An In atom (bonded to 5 O; 2.82 Å from the defect) at interstitial H (charge +1; as a hydroxyl; nearest metals In at 2.6 Å, In at 2.7 Å, In at 2.7 Å, In at 2.8 Å and In at 3.0 Å) in amorphous In-Zn oxide (In:Zn = 5:1) was studied in HSE06 on r2SCAN geometries (remark: such values missed their lab check, which had only other elements; a learned potential made the glass), where its quadrupole coupling C_Q of ¹¹⁵In equals -198 MHz.
Within LAK with a full core hole on r2SCAN geometries, an O atom (neighbours Ga at 1.89 Å (which has 4 O), In at 2.12 Å (6 O), Zn at 2.17 Å (4 O), In at 2.19 Å (5 O); 2.78 Å from the defect) at an O vacancy (charge 0; the missing O was bonded to 1 In, 1 Ga and 2 Zn; nearest metals In at 1.7 Å, Zn at 1.9 Å, Zn at 2.1 Å, Ga at 2.6 Å and In at 3.3 Å) in amorphous InGaZnO₄ (a-InGaZnO₄) (remark: such values missed their lab check; a learned potential made the glass) is found to have a shift of the onset of the O K-edge absorption (relative to the same atom without the defect) of -0.17 eV and a shift of the centroid of the O K-edge absorption (relative to the same atom without the defect) of -0.05 eV.
Within harmonic transition-state theory on rev-vdW-DF2, SiH₂Cl(ads) → SiHCl(ads) + H(ads) on NiSi(010) (Ni/Si termination, b < a < c) (remark: this method missed its lab check on barriers; the barrier may be too low, as DFT didn't follow the whole path) is found to have a log10 of the forward rate constant in s⁻¹ (200 °C) of 10.9, a log10 of the forward rate constant in s⁻¹ (300 °C) of 11.3, a log10 of the forward rate constant in s⁻¹ (400 °C) of 11.6 and a log10 of the backward rate constant in s⁻¹ (300 °C, per site at unit coverages) of 5.6.
A F dopant on an O site in hexagonal germania (charge +1) was studied in DFT (r2SCAN), where its Bader charge of Ge (mean over 2 atoms 1.9 Å from the defect's centre) equals 2.51 e, its Bader charge of O (one atom 2.7 Å from the defect's centre) equals -1.23 e, its Bader charge of O (mean over 4 atoms 2.8 Å from the defect's centre) equals -1.24 e, its Bader charge of O (one atom 2.9 Å from the defect's centre) equals -1.25 e, its Bader charge of O (mean over 2 atoms 3.1 Å from the defect's centre) equals -1.25 e and its Bader charge of O (one atom 3.3 Å from the defect's centre) equals -1.26 e.
Within LC-ωPBE-D3(BJ)/SMD//B3LYP-D4 with no outer waters, the aqueous equilibrium [Au(H2O)4]³⁺ + C3H4N2 ⇌ [Au(C3H4N2)(H2O)3]³⁺ + H2O (ligand, in any protonation state: pyrazole) (remark: the same calculation in ωB97M-V/SMD missed its lab check; the method's mean absolute error on like measurements is 8.8 log units) is found to have a log10 of the binding constant at 25 °C of 17.5.
gaseous V(NMe2)⁺ (quartet, cation of: (dimethylamido)vanadium) was studied in ωB97X-D3(BJ), where its Hirshfeld charge on the V atom equals 0.83 e, its Hirshfeld charge on the dimethylamido ligand equals 0.17 e, its Hirshfeld spin population on the V atom equals 3.06 and its Hirshfeld spin population on the dimethylamido ligand equals -0.06.
orthorhombic TaRuSi [#46] (r2SCAN structure, axes c < a < b) was studied in r2SCAN + SOC, where its ballistic conductance per area (across the (111) plane) equals 0.300 ×10¹⁵ S/m².
Within r2SCAN+rVV10, Y/Ta co-substituted Hf₀.₅Zr₀.₅O₂ (monoclinic, P21/c) with cation fractions of 12.5% and 12.5%, respectively (stress-free, one quasi-random Hf12Zr12Y4Ta4O64 cell) (remark: not checked against measurements) is found to have a Hill bulk modulus of 162 GPa and a Hill shear modulus of 93 GPa.
Within r2SCAN+rVV10//rev-vdW-DF2, the reaction hfac* + CH3CH2OH* → Hhfac* + CH3CH2O* on Ir(111) (Hhfac: hexafluoroacetylacetone (enol), hfac: hexafluoroacetylacetonate) (remark: the same calculation in rev-vdW-DF2 missed its lab check; a lower minimum lies just before the saddle; the top lies below the separated reactants or products) is found to have an activation barrier from the separately adsorbed reactants of 0.03 eV.
Cl occupying the oxygen site in amorphous 4:2:3 In-Ga-Zn oxide (at an O site originally bonded to Ga at 1.89 Å, Ga at 1.92 Å, In at 2.29 Å, In at 2.30 Å) was studied in DD-PBE0 (remark: a learned potential made the glass; not checked against measurements; one site in one model; includes a lasting rearrangement of the glass), where its transition level below conduction band (+1/-1) equals -0.75 eV.
Within HISS + transition-state theory with a kT/h prefactor, a Si dangling bond with mixed back-bonding (two C, one N) near nitrided-SiO2-covered 4H-SiC(11-20) (0.6 Å into the 4H-SiC from interface 1, total charge 0, reaction: Si-H + H2O → Si-OH + H2) (remark: one path at one site in one model; not checked against measurements) is found to have a log10 of the zero-point-corrected forward rate per second (at 125 °C) of -1.3, a log10 of the zero-point-corrected forward rate per second (at 400 °C) of 4.7, a log10 of the zero-point-corrected reverse rate per second (at 125 °C) of -7.3 and a log10 of the zero-point-corrected reverse rate per second (at 400 °C) of 1.2.
Within r2SCAN on r2SCAN+rVV10 geometries, a surface Mo atom (bonded to 10 Mo, and to C of the adsorbate; level with the adsorbate-free surface's top heavy atom) beside intact adsorbed CO2 on bare Mo(110) (coverage 0.89 per nm²) (remark: at best metastable, as a reacted form is lower) is found to have a Bader charge of Mo (ground state) of 0.23 e and a Bader charge of Mo (with the core hole, counting its charge) of -0.23 e.
Within ωB97X-D3(BJ), gaseous Se(NCO)2 (name: bis(isocyanato)selenium) is found to have a Hirshfeld charge on the Se atom of 0.29 e and a Hirshfeld charge on each isocyanato ligand of -0.15 e.
the gas-phase dissociative ionization e⁻ + Sn(CH2tBu)Cl3 → SnCl3⁺ + CH2tBu + 2 e⁻ was studied in B2GP-PLYP-D3(BJ)//ωB97X-D3(BJ) (remark: not checked against measurements), where its thermochemical threshold energy at 0 K equals 11.58 eV.
Within ωB97M-V without VV10//ωB97X-D3(BJ), gaseous YCl2 (name: yttrium dichloride) (remark: not checked against measurements) is found to have a mean static electronic polarizability of 17.1 Å³.
Cu at the Σ13 (31-40)[0001] symmetric tilt grain boundary in hcp Ru (substituting for Ru 2.5 Å from the boundary plane, one solute atom per 0.83 nm²) was studied in DFT (r2SCAN) (remark: this method missed its lab check), where its segregation energy from a substitutional site in bulk Ru (negative if bound) equals -0.25 eV.